Within PET-OMAD-S (machine-learned potential), hexagonal Be (beryllium) in #194 (remark: without LO-TO splitting) is found to have an ω<sub>max</sub>(Γ) of 701 1/cm. tetragonal Mo<sub>2</sub>Nb in #139 was studied in PBE, where its electronic density of states near the Fermi level (within about 0.2 eV) equals 0.505 states/eV per atom, its Fermi-surface average of v<sub>F</sub> equals 7.363 10⁵ m/s, its isotropic shear modulus μ (Hill approximation) equals 99.00 GPa, its E<sub>Hill</sub> equals 259.6 GPa, its elastic stiffness constant C<sub>11</sub> equals 408.7 GPa and its elastic stiffness constant C<sub>12</sub> equals 140.9 GPa.